| Compound | Symmetry | Functional | Lowest q = 0 optical phonon frequency ν_opt (minus sign if imaginary) [cm^-1] |
|---|---|---|---|
| C15 NaPt2 | Fd-3m, #227 | vdW-DF-cx | 75.19 |